Calculated properties

MACE-MPA-0 (machine-learned potential) gives Ba2ScTaO6 in Pmm2 (-1% biaxial strain in the (010) plane) an energy relative to the unstrained cell of 2.723 meV/atom and a mean in-plane stress, positive in tension of -2.630 GPa.

DFT (PBE) predicts that SnSiGe2 in Pm (sheared by +3% between the [001] and [010] axes) has an energy relative to the unstrained cell of 2.553 meV/atom and a shear stress of 1.070 GPa.